First-principles data

When Mg2OS in Pmmn (at 2 GPa) is calculated with vdW-DF2, the volume is 14.6 Å³/atom.
When Ga7P4As2Sb in #160 is calculated with r2SCAN, the formation energy is -0.42 eV/atom.